compound, case, theory, remark, result
Ge dangling bond (backed by two Ge and one Si) with added Cl near the interface of SiO2 on relaxed Si0.25Ge0.75(001), "in the Si₀.₂₅Ge₀.₇₅, 0.5 Å away from interface 2", HISS, "one site in one model; the site was built around H, so may be tight; a lower structure may be missing; not checked against measurements", "passivation energy referenced to molecular Cl₂ (negative = exothermic, EF at mid-gap of Si₀.₂₅Ge₀.₇₅) -1.86 eV; reaction energy of passivation by HCl with 1/2 H₂ released (negative if exothermic), EF at mid-gap of Si₀.₂₅Ge₀.₇₅ -0.84 eV"
a Si dangling bond (backed by two N and one O) with added Cl near the interface of Si2N2O on Si(001), 3.4 Å into the amorphous Si2N2O from interface 2, HISS, "one site in one model; the site was built around H, so may be tight; a lower structure may be missing; not checked against measurements", "passivation energy relative to Cl₂ molecules (negative if exothermic) with the Fermi level at Si midgap -0.09 eV; ΔE_rxn for passivation (HCl in, 1/2 H₂ out, EF at Si midgap, neg. = exothermic) 0.93 eV"
O vacancy plus Cl close to the interface between Al₂SiO₅ and the (0001) face of GaN, 0.8 Å from the Ga-face GaN (0001) interface (interface 1) into the amorphous Al₂SiO₅, r2SCAN, one site in one model; a lower structure may be missing; not checked against measurements, "passivation energy referenced to molecular Cl₂ (negative = exothermic, EF at mid-gap of GaN) -1.69 eV; reaction energy of passivation by HCl with 1/2 H₂ released (negative if exothermic), EF at mid-gap of GaN -0.72 eV"